4H-silicon carbide, C$_{\mathrm{Si}}$–P$_{\mathrm{Si}}$, 4H, q = 0, S = 1/2, Si(k)–Si(k) sites, approx. C1 symmetry by hybrid DFT (HSE06) (remark: this charge is never the stable one) → N↑ − N↓ summed over all C atoms 0.74 electrons, N↑ − N↓ summed over all P atoms 0.00 electrons, N↑ − N↓ summed over all Si atoms 0.25 electrons
diamond (carbon), Cr$_{\mathrm{C}}$ center, 0 charge state, spin-1, nearly tetrahedral (T$_{d}$) by DD-PBE0 on HSE06 geometries → N↑ − N↓ summed over all C atoms 0.08 electrons, N↑ − N↓ summed over all Cr atoms 1.92 electrons
beta-silicon nitride in P6$_{3}$/m, C$_{\mathrm{Si}}$–Ge$_{\mathrm{Si}}$, defect charge -1, electron spin 1/2, point symmetry ~C1 by DD-PBE0 on HSE06 geometries → N↑ − N↓ summed over all C atoms 0.62 electrons, N↑ − N↓ summed over all Ge atoms 0.04 electrons, N↑ − N↓ summed over all N atoms 0.21 electrons, N↑ − N↓ summed over all Si atoms 0.13 electrons
low quartz (silicon dioxide), C$_{\mathrm{Si}}$–S$_{\mathrm{O}}$, defect charge -1, electron spin 1/2, point symmetry ~C1 by PBEsol on HSE06 geometries (remark: a lower, rearranged state exists) → N↑ − N↓ summed over all C atoms 0.60 electrons, N↑ − N↓ summed over all O atoms 0.34 electrons, N↑ − N↓ summed over all S atoms 0.01 electrons, N↑ − N↓ summed over all Si atoms 0.04 electrons